[r2SCAN] hexagonal zinc(II) sulfide, started as wurtzite: energy relative to the P63mc structure = 1.30 meV/atom
[WC] carborundum [#156]: energy relative to the P63mc structure = 1.09 meV/atom